First-principles data

At the r2SCAN with HSE06 band edges level, BaIr on amorphous Al2O3 (remark: a learned potential made the glass; doubtful) shows a Schottky barrier Φ_p of 4.81 eV.